First-principles data

Crystal	Space group	System	Functional	Computed Eg [eV]
SnSi5N8	I-4	on the lattice of GeSi5N8	DD-RSH-CAM	5.88
MgZn3Hg2S6	P1	-	hybrid DFT (HSE06)	2.36